Simulation summary

r2SCAN+rVV10 gives an MFM capacitor at 0 V (ferroelectric: Pca21 HfO2 (111), both electrodes: Au (111)) (6 cation planes thick, fcc Au strained to fit the film, abrupt single-domain model, polarization counted from cubic fluorite) (remark: not checked against measurements; the electrode is strained by up to 7.7%; an electrode reconstructed) a Pz(mid-film structure) − Pz(cubic fluorite) at zero field of 26.8 μC/cm², an electric flux density at the center of the film of 25.1 μC/cm² and an out-of-plane strain εzz in the middle of the film (vs. bulk at the same in-plane lattice constants) of 0.0 %.
r2SCAN+rVV10 gives an Ag(001) top electrode / P4mm BaTiO3(001) / SrO-terminated SrRuO3(001) bottom electrode stack under short-circuit conditions (17 cation planes thick, ending in TiO2, cubic perovskite SrRuO3 and fcc Ag strained to fit the film, abrupt single-domain model, polarized away from the top interface) (remark: not checked against measurements; carriers spilled into the film in r2SCAN+rVV10, so barriers and fields reflect a pinned band edge, not the interface) an out-of-plane polarization of the mid-film structure, evaluated at zero field of 35.8 μC/cm².
r2SCAN+rVV10 predicts that the V(001)/P4mm-PbZr0.5Ti0.5O3(001)/V(001) junction in short circuit (16 cation planes thick, ending in (Zr,Ti)O2 below and PbO above, ordered alloy, bcc V strained to fit the film, single domain, polarized toward the top interface) (remark: not checked against measurements; the electrode is strained by up to 5.3%; a band edge is near the Fermi level in r2SCAN+rVV10, so carriers may spill into the film) has an out-of-plane polarization of the mid-film structure, evaluated at zero field of 88.4 μC/cm² and an electric flux density at the center of the film of 89.2 μC/cm².
r2SCAN+rVV10 predicts that a Pca2_1 Hf0.5Zr0.5O2(001) ferroelectric capacitor with RuAl(110) top and bottom electrodes in short circuit (8 cation planes thick, ordered alloy, CsCl-type RuAl strained to fit the film, abrupt single-domain model, polarization counted from cubic fluorite, with 1/2 N added for each outermost cation at its top interface, polarized away from the top interface) (remark: not checked against measurements) has a Pz(mid-film structure) − Pz(cubic fluorite) at zero field of 53.5 μC/cm², an electric flux density at the center of the film of 53.3 μC/cm², an out-of-plane strain εzz in the middle of the film (vs. bulk at the same in-plane lattice constants) of -0.1 % and a bulk value of the average out-of-plane cation–anion polar shift of 0.29 Å.
r2SCAN+rVV10 gives a short-circuited metal-insulator-metal stack (metal: Pt(111), insulator: wurtzite AlN(0001)) (8 cation planes thick, fcc Pt strained to fit the film, abrupt single-domain model, with 1 N removed and 1 O added for each outermost cation at its top interface, polarized toward the top interface) (remark: not checked against measurements; an electrode reconstructed) a zero-field Pz of the mid-film structure (layered hexagonal reference) of 127.2 μC/cm², an electric flux density at the center of the film of 120.9 μC/cm² and an out-of-plane strain εzz in the middle of the film (vs. bulk at the same in-plane lattice constants) of -0.6 %.
r2SCAN+rVV10 gives a shorted capacitor of polar (Pca21) Hf0.5Zr0.5O2 (001) between Mo(110) electrodes (8 cation planes thick, ordered alloy, bcc Mo strained to fit the film, single domain, polarization counted from cubic fluorite, with Ge in place of all the outermost cations at its top interface, polarized toward the top interface) (remark: not checked against measurements; an interface reacted) a Pz(mid-film structure) − Pz(cubic fluorite) at zero field of 49.7 μC/cm², an electric flux density at the center of the film of 48.4 μC/cm² and an out-of-plane strain εzz in the middle of the film (vs. bulk at the same in-plane lattice constants) of 0.2 %.
r2SCAN+rVV10 gives a short-circuited TiC(111)/HfO2(001)/TiC(111) capacitor with a polar Pca2_1 film and Ti-terminated electrodes (8 cation planes thick, rock-salt TiC strained to fit the film, abrupt single-domain model, polarization counted from cubic fluorite) (remark: not checked against measurements; the film became distorted at an interface) a Pz(mid-film structure) − Pz(cubic fluorite) at zero field of 51.3 μC/cm², an electric flux density at the center of the film of 49.9 μC/cm², an out-of-plane strain εzz in the middle of the film (vs. bulk at the same in-plane lattice constants) of 0.1 % and a bulk value of the average out-of-plane cation–anion polar shift of 0.29 Å.